Formula	Space group	Functional	Incompressibility [GPa]
NbCuSi	Pnma	r²SCAN	194
MnIn8Ga7Al16O48	C2, #5	r²SCAN	124
Y4Pd12P	Im-3m, #229	r²SCAN	142
CoAl3O6	R3, #146	r2SCAN+U	259